the gas-phase metathesis of IrCl(CO)3 with SiH3N(CH3)2 to form Ir(N(CH3)2)(CO)3 and SiH3Cl was studied in PBE0-D3(BJ)//ωB97X-D3(BJ) (remark: not checked against measurements), where its reaction enthalpy at 298 K equals 46.6 kJ/mol. the gas-phase abstraction Ru(EtCp)2 + F → Ru(cyclo[C(CHCH3)CHCHCHCH])(EtCp) + HF was studied in PBE0-D3(BJ)//ωB97X-D3(BJ) (remark: the same calculation in ωB97M-V missed its lab check on transition metals' reaction enthalpies), where its reaction enthalpy at 298 K equals -188.4 kJ/mol. the gas-phase ligand-exchange reaction MoF5 + TiCl4 → MoClF4 + TiCl3F was studied in PBE0-D3(BJ)//ωB97X-D3(BJ) (remark: not checked against measurements), where its reaction enthalpy at 298 K equals -27.7 kJ/mol. the formation of Ru(SiH2Cl)Cl3 from RuCl4 and SiH2 via gas-phase insertion was studied in ωB97M-V//ωB97X-D3(BJ) (remark: this method missed its lab check on transition metals' reaction enthalpies; a ground state's spin is unsure), where its reaction enthalpy at 298 K equals -367.1 kJ/mol, its Gibbs energy of reaction at 100 °C and 1 bar equals -315.9 kJ/mol, its Gibbs energy of reaction at 200 °C and 1 bar equals -301.9 kJ/mol, its Gibbs energy of reaction at 300 °C and 1 bar equals -287.9 kJ/mol and its Gibbs energy of reaction at 400 °C and 1 bar equals -274.0 kJ/mol. the gas-phase ligand exchange AlH(CH3)2 + Al(N(CH3)2)3 → AlH(N(CH3)2)(CH3) + Al(N(CH3)2)2(CH3) was studied in r²SCAN-D4//ωB97X-D3(BJ) (remark: not checked against measurements), where its reaction enthalpy at 298 K equals -20.6 kJ/mol. the gas-phase protolysis In(OH)F2 + H2O → In(OH)2F + HF was studied in PW6B95-D3(BJ)//ωB97X-D3(BJ), where its reaction enthalpy at 298 K equals 22.4 kJ/mol. Within r²SCAN-D4//ωB97X-D3(BJ), the gas-phase protolysis Ir(Me-amd)(CO)2 + HCOOH → Ir(HCOO)(CO)2 + HMe-amd (HMe-amd: N,N'-dimethylacetamidine, Me-amd: N,N'-dimethylacetamidinate) (remark: the same calculation in ωB97M-V missed its lab check on transition metals' reaction enthalpies) is found to have a reaction enthalpy at 298 K of 30.5 kJ/mol. Within ωB97M-V//ωB97X-D3(BJ), the gas-phase ligand-exchange reaction WBr5 + AlH(CH3)2 → WHBr4 + Al(CH3)2Br (remark: not checked against measurements; strong spin-orbit coupling is left out) is found to have a reaction enthalpy at 298 K of -101.6 kJ/mol, a Gibbs energy of reaction at 100 °C and 1 bar of -105.1 kJ/mol, a Gibbs energy of reaction at 200 °C and 1 bar of -105.7 kJ/mol, a Gibbs energy of reaction at 300 °C and 1 bar of -106.2 kJ/mol and a Gibbs energy of reaction at 400 °C and 1 bar of -106.7 kJ/mol. the homogeneous gas-phase protolytic reaction between InF2I and HI producing InFI2 and HF was studied in ωB97M-V//ωB97X-D3(BJ), where its reaction enthalpy at 298 K equals -82.4 kJ/mol, its Gibbs energy of reaction at 100 °C and 1 bar equals -79.2 kJ/mol, its Gibbs energy of reaction at 200 °C and 1 bar equals -78.2 kJ/mol, its Gibbs energy of reaction at 300 °C and 1 bar equals -77.1 kJ/mol and its Gibbs energy of reaction at 400 °C and 1 bar equals -76.0 kJ/mol. the gas-phase ligand-exchange reaction Ir(CH3)3F3 + Al(CH3)3 → Ir(CH3)4F2 + Al(CH3)2F was studied in r²SCAN-D4//ωB97X-D3(BJ) (remark: not checked against measurements; strong spin-orbit coupling is left out), where its reaction enthalpy at 298 K equals -151.6 kJ/mol. the gas-phase abstraction Pt(CH3)2(CO)2 + Cl → Pt(CH2)(CH3)(CO)2 + HCl was studied in r²SCAN-D4//ωB97X-D3(BJ) (remark: the same calculation in ωB97M-V missed its lab check on transition metals' reaction enthalpies), where its reaction enthalpy at 298 K equals -40.9 kJ/mol. the gas-phase ligand exchange SiH2(CH3)2 + AlH3 → SiH3CH3 + AlH2(CH3) was studied in PW6B95-D3(BJ)//ωB97X-D3(BJ) (remark: not checked against measurements), where its reaction enthalpy at 298 K equals -2.4 kJ/mol. Within r²SCAN-D4//ωB97X-D3(BJ), the ligand-exchange reaction Ti(CH3)Cl3 + Al(N(CH3)2)3 → Ti(N(CH3)2)(CH3)Cl2 + Al(N(CH3)2)2Cl in the gas phase (remark: not checked against measurements) is found to have a reaction enthalpy at 298 K of -33.0 kJ/mol. the gas-phase protolysis Cu(iPr-amd) + CH3CH(CH3)OH → Cu(CH3CH(CH3)O) + HiPr-amd (HiPr-amd: N,N'-diisopropylacetamidine, iPr-amd: N,N'-diisopropylacetamidinate) was studied in ωB97M-V//ωB97X-D3(BJ) (remark: this method missed its lab check on transition metals' reaction enthalpies), where its reaction enthalpy at 298 K equals 50.1 kJ/mol, its Gibbs energy of reaction at 100 °C and 1 bar equals 47.8 kJ/mol, its Gibbs energy of reaction at 200 °C and 1 bar equals 47.3 kJ/mol, its Gibbs energy of reaction at 300 °C and 1 bar equals 46.9 kJ/mol and its Gibbs energy of reaction at 400 °C and 1 bar equals 46.5 kJ/mol. Within ωB97M-V//ωB97X-D3(BJ), the gas-phase reaction between InCl3 and GeH3 yielding InCl2 and GeH3Cl by abstraction is found to have a reaction enthalpy at 298 K of -47.7 kJ/mol, a Gibbs energy of reaction at 100 °C and 1 bar of -51.5 kJ/mol, a Gibbs energy of reaction at 200 °C and 1 bar of -52.7 kJ/mol, a Gibbs energy of reaction at 300 °C and 1 bar of -54.0 kJ/mol and a Gibbs energy of reaction at 400 °C and 1 bar of -55.2 kJ/mol. Within r²SCAN-D4//ωB97X-D3(BJ), the gas-phase insertion InCl3 + GeH2 → In(GeH2Cl)Cl2 is found to have a reaction enthalpy at 298 K of -201.6 kJ/mol.